Computed values

Within PBE, Cs4Te5Se (space group Cm) is found to have an electron effective mass m* of 0.44 m_e. Within PBE, ordered Sn0.5Si0.5HfO4 (space group P2) is found to have an electron effective mass m* of 1.65 m_e. Within r2SCAN, spinel CaCr2O4 is found to have an electron effective mass m* of 1.03 m_e. ordered Ba0.75Ca0.25FCl (space group I4mm) was studied in WC, where its electron effective mass m* equals 0.62 m_e. A 2D sheet of SnPtS2Se2 (space group Pm) (1-layer slab) was studied in LDA (remark: doubtful), where its electron effective mass m* equals 0.48 m_e. LaYAl2O6 (space group R32) was studied in PBE (remark: doubtful), where its electron effective mass m* equals 1.31 m_e. Within WC, ordered Hf0.75Zr0.25S2 (space group P-3m1) is found to have an electron effective mass m* of 0.54 m_e. Sb3GaSeS3Te2 (space group Cm) was studied in PBEsol+D3(BJ), where its electron effective mass m* equals 0.26 m_e.